First-principles data

Compound & Space group & Method & Heat of formation [eV atom⁻¹] \\
\hline
Ni₂KCsF₆ & P4/mmm & DFT (r2SCAN) & -2.59 \\
hexagonal NiMnGe & P6₃/mmc & r2SCAN+rVV10 & -0.32 \\